First-principles data

## BCl₃ adsorbed on AlN(101̄0), with one F on each top Al and one H on each top N, coverage 1.08 per nm², reacted: split into BFCl2 (with F from the surface, unbound) and Cl (on Al), 1 B-Cl bond opened
rev-vdW-DF2//r²SCAN+rVV10 results
remark: not checked against measurements; other products may be lower
reaction energy for chemisorption from the gas, with reaction at the surface (negative = exothermic): -0.63 eV

## ferroelectric orthorhombic HfO₂, substitutional Ti impurity at the Hf site adjacent to a substitutional Al impurity at the Hf site, in its lowest form at each charge
r2SCAN results
remark: the pair may not be bound; not checked against measurements
relaxation volume (charge state -3, electron reservoir at the VBM): 3.0 Å3
Ω_rel for q = -3 with E_F at the conduction-band minimum: -2.3 Å3

## conversion of [Ge(OH)₅]⁻ by C₇H₆O₃ into [Ge(C₇H₄O₃)(OH)₃]⁻ plus 2 H₂O in aqueous solution, ligand, in any protonation state: salicylate
ωB97M-V/SMD//B3LYP-D4 with no outer waters results
remark: not checked against measurements, and ωB97M-V/SMD's mean absolute error on binding constants is 9.3 log units
logarithm of the equilibrium constant (log_10 K) at 25 °C: 6.8
standard reaction Gibbs energy at 25 °C: -38.9 kJ mol⁻¹

## the reaction CH3NH2* → CH2NH2* + H* on Pt(111)
RPBE//rev-vdW-DF2 results
intrinsic activation energy of the surface step, from the adsorbed reactant: 1.29 eV
TS energy vs. gas-phase reactant: 0.64 eV